Calculated properties

crystal; symmetry; system; theory; range of ⁹⁹Ru isomer shifts across sites [mm/s]; quadrupolar coupling (⁹⁹Ru) [mm/s]
Ba3Ru2O10; P3; element: Ru; DFT (r2SCAN); 0.00; 2.14